Be3Hg5S6Se2 (P3m1, #156) by r²SCAN+rVV10 (remark: doubtful: it includes the strain energy of another functional's geometry) → formation energy per atom -0.45 eV/atom
MgPb3SnS5 (R3m, #160), -3.6% uniaxial deformation along [0001] by PBE0-1/3 → mean atomic volume 23.9 Å3/atom
BaSrIn4O8 (P-31m, #162) by r²SCAN+D3(BJ)-ATM → hole eff. mass (directional harmonic avg.) 3.196 mₑ
CaAu3Ga2 (Cmmm, #65) by PET-MAD-S 1.6 (machine-learned potential) → mean atomic volume 19.3 Å3/atom
CoSi (Immm, #71), +3.38% [010]/[001] shear strain by HSE06 hybrid DFT → lowest q = 0 optical phonon frequency ν_opt (minus sign if imaginary) 189.3 cm⁻¹
Ti5Ir (P4/mmm, #123) by DFT (PBEsol) → formation energy per atom -0.31 eV/atom
CaMgHf2O6 (Imm2, #44) by MACE-MPA-0 (machine-learned potential) → formation energy per atom -3.38 eV/atom
YRu (P63/mmc, #194) by DFT (PBEsol) → θ_D from elastic constants 287.4 K
Ti2Ag2InGa (P-6m2, #187) by r2SCAN meta-GGA → density of states N(E) averaged over approximately E_F ± 0.2 eV 0.882 states/eV per atom, free-carrier plasma energy averaged over all directions 3.916 eV, ab-plane unscreened plasma frequency 2.570 eV, c-axis unscreened plasma energy 5.726 eV, direction-averaged resistivity scaling figure of merit (ρ_0λ) 11.10 10⁻¹⁶ Ω m², basal-plane ρλ 24.24 10⁻¹⁶ Ω m²
TiNbRu (I4mm, #107) by HSE06 hybrid DFT → bulk modulus 216 GPa
Sc3NiAl5 (P-62m, #189) by DFT-LDA → formation energy per atom -0.58 eV/atom
Ag2SiSeTe2 (Cmc21, #36) by r2SCAN meta-GGA → formation energy per atom -0.15 eV/atom
chalcopyrite-type CuPN2, -1.2% uniaxial deformation along [001] by r2SCAN meta-GGA → lowest q = 0 optical phonon frequency ν_opt (minus sign if imaginary) 116.9 cm⁻¹, ⟨ε_∞⟩ 6.048, n_∞ (orientational average) 2.459, Δn (n_e − n_o) -0.038
BaMg2AgZn (I4mm, #107) by optPBE-vdW → calculated E_gap 0.00 eV
VZrS3Te (P3m1), on the lattice of HfZrS3Te by rVV10 → density of states N(E) averaged over approximately E_F ± 0.2 eV 0.504 states/eV per atom, spin polarisation in the vicinity of the Fermi level 75.33 %, maximum site-projected spin moment 1.325 μ_B
3R graphite (C) by BEEF-vdW (remark: doubtful: it relaxed to a cell whose proportions differ from the given one's by over 8%; without LO-TO splitting) → highest Γ-point phonon frequency 1560 cm⁻¹ [experimental value: C (diamond, Fd-3m): highest zone-centre phonon 1332 cm⁻¹ (single crystal, Raman)]
V4Pd (Fmmm) by HSE03 → mean atomic volume 13.5 Å3/atom
CsBr3 (R-3m) by DFT (PBEsol) → mean atomic volume 36.2 Å3/atom
K2RhO2F (P-3m1, #164) by r2SCAN meta-GGA → calculated minimum direct energy gap 2.147 eV
TiCuZnAl (F-43m) by SevenNet-l3i5 (machine-learned potential) → bulk modulus 118 GPa
Tl3VO4 (Imm2, #44), +0.75% uniaxial deformation along [100] by r2SCAN meta-GGA → mean atomic volume 19.7 Å3/atom
CoPt2Ni (P4/mmm, #123) by DFT-LDA → density of states N(E) averaged over approximately E_F ± 0.2 eV 1.415 states/eV per atom, average v_F 2.962 10⁵ m/s, spin polarisation in the vicinity of the Fermi level -49.46 %, maximum site-projected spin moment 1.728 μ_B
Ba2Cu2HfSe4S (Cm, #8) by HISS → conduction-band effective mass 0.45 mₑ
Ta2W3C2N3 (P3m1, #156) by r²SCAN+SOC → mean atomic volume 10.5 Å3/atom
Li2BaI4 (C2/m, #12) by HSE06 hybrid DFT (remark: doubtful: two programs disagree under PBEsol) → density 3.626 g/cm³, avg. NN distance r_NN 2.847 Å, lattice parameter a 15.46 Å, cell length b 5.016 Å, c lattice constant 7.946 Å, cell angle beta (conventional cell) 101.8 deg
MgLa2SiO6 (I4/m) by MACE-MPA-0 (machine-learned potential) → lowest q = 0 optical phonon frequency ν_opt (minus sign if imaginary) -59.96 cm⁻¹
InAl2CNO (R-3m, #166) by DFT (PBEsol) → mean atomic volume 11.6 Å3/atom
YP5 (P21/m, #11), -1.6% uniaxial deformation along [010] by DFT-LDA (remark: doubtful: the gap is so narrow that the bands may be crossed or inverted) → calculated minimum direct energy gap 0.703 eV
CdHgSeTe (R3m, #160), +1% isotropic strain within the (0001) plane by DFT (PBEsol) (remark: without LO-TO splitting) → highest Γ-point phonon frequency 168 cm⁻¹
Sc4AuZn3 (P4/mmm, #123) by DFT (PBEsol) (remark: without LO-TO splitting) → highest Γ-point phonon frequency 244 cm⁻¹
BaAgO2 (Cmmm, #65) by DFT (PBEsol) → density of states N(E) averaged over approximately E_F ± 0.4 eV 0.222 states/eV per atom, frequency of the highest optical mode at Γ in the computed cell 490.4 cm⁻¹
SnSc4Se7 (P-3m1) by r²SCAN+rVV10 → hole eff. mass (directional harmonic avg.) 0.787 mₑ